| crystal | system | method | remark | oxygen-17 quadrupolar coupling C_Q [MHz] | ηQ |
|---|---|---|---|---|---|
| amorphous InGaZnO4 | O atom (bonded to 3 In, 1 Ga and 1 Zn; 2.63 Å from the defect) at interstitial H (charge -1; as H on metal; nearest metals Zn at 1.7 Å, In at 1.9 Å, Zn at 2.4 Å, In at 3.1 Å and Ga at 3.5 Å) | DFT (r2SCAN) | such values missed their lab check; a learned potential made the glass; usually not the lowest form at this charge | -1.27 | 0.53 |
| amorphous indium gallium oxide with an atomic In:Ga ratio of 3:1 | O atom (bonded to 4 In; 2.91 Å from the defect) at an O vacancy holding one H (charge +1; as H on metal; the missing O was bonded to 2 In and 2 Ga; nearest metals Ga at 2.0 Å, In at 2.1 Å, Ga at 2.3 Å, In at 2.7 Å and Ga at 3.3 Å) | DFT (r2SCAN) | such values missed their lab check; a learned potential made the glass; the sign means little, as η is near 1 | 1.14 | 0.96 |